{"formula": "Ba₆As₄BiSb", "sg": "P31m, No. 157", "xc": "WC", "remark": "doubtful: it includes the strain energy of another functional's geometry", "enthalpy of mixing ΔH_mix from the P6̄2m end members Ba₃As₂Bi and Ba₃As₂Sb [meV/atom]": 0.610}